ordered In0.5Ga0.5N (Cm); DFT-PBEsol; lattice constant a: 5.822 Å; cell length b: 10.07 Å; c lattice constant: 5.429 Å; ρ_calc: 6.651 g/cm3; mean nearest-neighbour distance: 1.996 Å; lattice parameter β (conventional cell): 90.00 deg
B2 FeRh (Pm-3m); DFT-PBE; lattice constant a: 3.012 Å [expt.: a = 2.998 Å (cP2)]
ZrSiC2 (Pmc21); DFT-PBE; lattice constant a: 3.361 Å; cell length b: 6.248 Å; c lattice constant: 4.957 Å
TaIrCo2 (P4/mmm), Ti replacing Ta, 12.5% Ti-doped; DFT-PBEsol; lattice constant a: 3.708 Å; c lattice constant: 3.661 Å; ⟨dNN⟩ (dopant site, 12-fold coordination): 2.598 Å; ΔV_atom/V_atom: -0.572 %
Zr3Mn8Al (P3m1); DFT-PBE; lattice constant a: 4.859 Å; c lattice constant: 8.068 Å; ρ_calc: 7.450 g/cm3; mean nearest-neighbour distance: 2.529 Å; average distance from Zr to its 16 nearest neighbors: 2.902 Å
Ga2Al4PAs5 (Cm), Sb replacing As (site 1 of 5), 1-in-15 replacement; DFT-PBEsol; lattice constant a: 14.85 Å; cell length b: 3.997 Å; c lattice constant: 9.546 Å; ⟨dNN⟩ (dopant site, 4-fold coordination): 2.592 Å; ΔV_atom/V_atom: 1.429 %
W3S5Se (Cm); r2SCAN+D3(BJ); lattice constant a: 12.66 Å; cell length b: 3.192 Å; c lattice constant: 9.685 Å; ρ_calc: 7.918 g/cm3; mean nearest-neighbour distance: 2.417 Å; lattice parameter β (conventional cell): 122.1 deg
In2Ga2Se3Te (P3m1), Ge replacing Ga (site 1 of 2), 25% Ge-doped, at a (0001) biaxial strain of -3% (ordered structure's axes); PBE+D3(BJ); lattice constant a: 3.849 Å; c lattice constant: 16.73 Å; ⟨dNN⟩ (dopant site, 4-fold coordination): 2.745 Å; ΔV_atom/V_atom: -0.397 %
Y2CSe, (11-20) film, about 7 Å thick (on the ordered crystal's own axes); DFT-PBEsol; lattice constant a: 6.441 Å; cell length b: 6.832 Å; mean nearest-neighbour distance: 2.424 Å; distance between the outermost atomic planes: 6.165 Å
CuAu-ordered GaAs0.5Sb0.5 (P-4m2); DFT-PBEsol; lattice constant a: 4.178 Å; c lattice constant: 5.902 Å
ordered Al0.5Ga0.5P (P3m1); DFT-PBE; lattice constant a: 3.884 Å; c lattice constant: 12.77 Å
CdZnW2O8 (P2); DFT-PBEsol; lattice constant a: 4.838 Å; cell length b: 5.843 Å; c lattice constant: 5.004 Å; lattice parameter β (conventional cell): 91.02 deg